pristine TiN(100) surface, reaction MoF6 → MoF5* + F* (dissociative adsorption), 1.16 nm² cell
functional: r²SCAN+rVV10
remark: a structure isn't fully relaxed; its electronic state is in doubt
transition-state interatomic distance of the Mo–F bond broken in the reaction: 2.56 Å
lower bound on the imaginary frequency of the transition state: 209 1/cm

Mo(110) with its terrace covered by 3.6 F per nm², etch step *MoF + *F → MoF2(g) (the Mo is an adatom, and takes F from the terrace), 1.12 nm² cell
functional: r²SCAN+rVV10
interatomic Mo-F distance in the activated complex (bond made by the reaction): 2.97 Å
Mo–F separation at the saddle point (shortest of 3 bonds broken in the reaction): 2.15 Å
Mo–F separation at the saddle point (longest of 3 bonds broken in the reaction): 3.19 Å
lower bound on the imaginary frequency of the transition state: 121 1/cm